DFT results

Compound	Symmetry	System	Theory	Remark	Result
ZrMoO$_4$ (zirconium molybdenum oxide)	Cmmm, #65	-	LDA	doubtful: it includes the strain energy of another functional's geometry	energy of formation -2.80 eV per atom
Ti$_2$NbSn intermetallic	P4/mmm, #123	Ta substitutional on Ti, on 1 of 16 sublattice sites	PET-OMat-S (machine-learned potential)	-	substitution energy 0.46 eV